Simulation summary

| Compound | Symmetry | Theory | Average volume per atom [Å^3/atom] |
|---|---|---|---|
| trigonal Zn₅PbS₃Se₃ | P3m1 | PBE | 24.0 |
| orthorhombic PbTiBa₂O₆ | Amm2 | PBE | 15.1 |